Simulation summary

r2SCAN+rVV10 predicts that orthorhombic Ba<sub>2</sub>GaS<sub>5</sub>Sb (Pnma, #62) has a maximum phonon frequency of 398 cm⁻¹, a highest LO phonon frequency at Γ of 398 cm⁻¹, a phonon band center of 173 cm⁻¹, a T<sub>D</sub> derived from the average phonon frequency of 332 K, a maximum phonon gap of 19 cm⁻¹ and a ZPE of 32.1 meV/atom.

r²SCAN gives hexagonal sodium tungsten phosphide Na<sub>6</sub>WP<sub>4</sub> (P6<sub>3</sub>mc, #186) a maximum phonon frequency of 435 cm⁻¹, a phonon band center of 186 cm⁻¹, a T<sub>D</sub> derived from the average phonon frequency of 356 K, a maximum phonon gap of 136 cm⁻¹, a ZPE of 34.5 meV/atom and a mass-specific isochoric heat capacity at 298 K of 0.569 J/(g K).

r2SCAN+U predicts that cubic bismuth manganese oxide Bi<sub>4</sub>Mn<sub>6</sub>O<sub>19</sub> (I23, #197) (remark: has imaginary modes; may be too low, without LO-TO splitting) has a maximum phonon frequency of 698 cm⁻¹.

r²SCAN gives Cs2IrTe3O12 (C2/m) (remark: may be too low, without LO-TO splitting) a maximum phonon frequency of 778 cm⁻¹.

r2SCAN+rVV10 gives chalcopyrite As<sub>2</sub>MgSn a maximum phonon frequency of 309 cm⁻¹, a highest LO phonon frequency at Γ of 309 cm⁻¹, a phonon band center of 175 cm⁻¹, a T<sub>D</sub> derived from the average phonon frequency of 336 K, a maximum phonon gap of 40 cm⁻¹ and a ZPE of 32.5 meV/atom.

r2SCAN+U gives monoclinic barium cobalt tin oxide BaCo<sub>2</sub>Sn<sub>2</sub>O<sub>7</sub> (C2/m, #12) a maximum phonon frequency of 778 cm⁻¹, a highest LO phonon frequency at Γ of 775 cm⁻¹, a phonon band center of 311 cm⁻¹, a T<sub>D</sub> derived from the average phonon frequency of 596 K, a maximum phonon gap of 34 cm⁻¹ and a ZPE of 57.8 meV/atom.

r²SCAN gives rock salt scandium monoselenide a maximum phonon frequency of 239 cm⁻¹, a phonon band center of 154 cm⁻¹, a T<sub>D</sub> derived from the average phonon frequency of 295 K, a maximum phonon gap of 0 cm⁻¹, a ZPE of 28.6 meV/atom and a mass-specific isochoric heat capacity at 298 K of 0.382 J/(g K).

r2SCAN+rVV10 gives monoclinic palladium indium fluoride Pd<sub>2</sub>InF<sub>8</sub> (C2/m, #12) (remark: has imaginary modes; may be too low, without LO-TO splitting) a maximum phonon frequency of 627 cm⁻¹.